At the r²SCAN+rVV10 level, the reaction Si-O + HBr → Si-Br + H-O of one molecule with one Si-O bond in HfSiO4 in the amorphous state (one Si–O site (1.61 Å) chosen for a low transition state, Si attacked and bonded to 4 O, O leaving and bonded to 1 Si and 1 Hf at 109° to the bond, at the saddle point of the reaction) (remark: a learned potential made the glass; other bonds change too; the attacked bond doesn't fully break; a higher saddle may lie on the way) shows a QTAIM charge of the attacked Si center of 3.17 e, an AIM charge on the departing oxygen atom of -1.45 e, an AIM charge on the bromine atom from the reactant molecule of -0.62 e and a Bader charge q(H) of the transferred atom of 0.67 e.